N1 Nb3 (001) in Pnma, #62 (film 8.1 angstroms in thickness) was studied in HISS+SOC, where its DOS within ~0.2 eV of E_F equals 0.476 states/eV per atom.

Co1 Ni2 Zn1 in I4/mmm, #139 was studied in PBEsol+SOC, where its calculated bandgap energy equals 0.00 eV.